First-principles data

Task: estimate the PBEsol result for a 2D sheet of Mo₄Te₅Se₃ (remark: doubtful: it includes the strain energy of another functional's geometry).
Answer: energy of mixing from MoSe2 and MoTe2 as such sheets 8.751 meV/atom

Q: What does PET-OMat-S (machine-learned potential) give for a 2D sheet of Mo₄Te₇Se (remark: doubtful: the cell and its end members may not have kept one structure)?
A: The energy of mixing from MoSe2 and MoTe2 as such sheets is 7.096 meV/atom.